We ran DFT (PBEsol) on Li2PtPdZn4 (R-3m) (-3% axial strain along [11-20] at fixed cross-section) and found that its electronic density of states near the Fermi level (within about 0.2 eV) is 0.290 states/eV per atom, its strain energy per atom is 8.750 meV per atom and its uniaxial stress σ (positive in tension) is -6.806 GPa.

We ran DFT (PBEsol) on trigonal PtBi2 (P31m) ((0001) in-plane biaxial strain of -1.5%) and found that its electronic density of states near the Fermi level (within about 0.2 eV) is 0.354 states/eV per atom and its mean in-plane normal stress in the tension-positive convention is -1.775 GPa.

We ran DFT (PBE) on TaNbSe5 (Amm2) and found that its electronic density of states near the Fermi level (within about 0.2 eV) is 0.585 states/eV per atom.

We ran SCAN on monoclinic WP2 (uniaxial strain ε = -1.2% along [001]) and found that its electronic density of states near the Fermi level (within about 0.2 eV) is 0.275 states/eV per atom.

When RuWO5 (I4mm) (at 3 GPa) is calculated with DFT (PBE), the electronic density of states near the Fermi level (within about 0.2 eV) is 0.556 states/eV per atom, the spin polarization P close to the Fermi level is -15.79 % and the maximum spin magnetic moment on a single atom is 0.574 μB.

When bcc Na is calculated with r2SCAN meta-GGA, the electronic density of states near the Fermi level (within about 0.2 eV) is 0.449 states/eV per atom and the Fermi-surface average of vF is 11.11 10⁵ m/s.

We ran DFT (PBEsol) on Mo6PtAl (Pm-3) (+1.6% biaxial strain in the (110) plane) (remark: doubtful) and found that its electronic density of states near the Fermi level (within about 0.2 eV) is 0.626 states/eV per atom.

When Mo2Ir (Fm-3m) is calculated with DFT (PBEsol), the electronic density of states near the Fermi level (within about 0.2 eV) is 1.034 states/eV per atom and the Fermi-surface average of vF is 3.637 10⁵ m/s.